First-principles data

## HfO2 (amorphous, 6.7 surface F per nm²), surface O atom (bonded to Hf, and to Mo of the adsorbate; 2.5 Å below the adsorbate-free surface's top heavy atom) beside intact adsorbed MoF6, surface coverage 0.84 nm⁻²
r²SCAN ΔSCF on r²SCAN+rVV10 geometries results
remark: its lab check passed, but had no case like this; one small patch, and a learned potential made the glass; the surface is metastable, as it has a lower form; a bond of the surface opens
initial-state term of ΔE_B(O 1s) relative to the substrate line: 1.48 eV

## hydroxylated h-La2O3(0001) with 10.0 OH nm⁻², surface O atom (bonded to 2 La, and to Zr of the adsorbate; 0.1 Å below the adsorbate-free surface's top heavy atom) beside the adsorbed product of the step O-H* + O-Zr(C5H5)(NMe2)2* → (O)2Zr(C5H5)(NMe2)* + HNMe2 (earlier: ZrCp(NMe2)3 binds at O-H and loses NMe2 as HNMe2), surface coverage 0.83 nm⁻²
r²SCAN ΔSCF on r²SCAN+rVV10 geometries results
remark: its lab check passed, but had no case like this; one of several forms of this termination; the surface is metastable, as it has a lower form; the substrate's O line converged slowly; the product may have lower forms
initial-state term of ΔE_B(O 1s) relative to the substrate line: 0.16 eV

## silanol-terminated SiO2 (α-cristobalite, (101) face) with 4.9 single ≡Si–OH sites per nm², O atom (in C5H15N2O3Sn; bonded to 2 O) of the adsorbed product of the step O-SnMe(NMe2)2* + O3 → O-Sn(NMe2)2(OOOMe)* (earlier: SnMe(NMe2)3 binds at O-H and loses NMe2 as HNMe2), surface coverage 0.61 nm⁻²
r²SCAN ΔSCF on r²SCAN+rVV10 geometries results
remark: not checked against measurements; the product may have lower forms
initial-state part of the O 1s shift (relative to O bonded to 2 O in gaseous O3): -4.39 eV